Computed values

Compound, Symmetry, Method, Result
ZrTiCH, P3m1, r2SCAN meta-GGA, mass density 5.33 g cm⁻³; E_compound − E_competing phases 76 meV per atom; cohesive energy of the solid 5.85 eV per atom; density of states at the Fermi level 0.51 per eV per atom
ZrIBr, Pnma, r²SCAN+rVV10, mass density 5.71 g cm⁻³; E_compound − E_competing phases -3 meV per atom; cohesive energy of the solid 4.25 eV per atom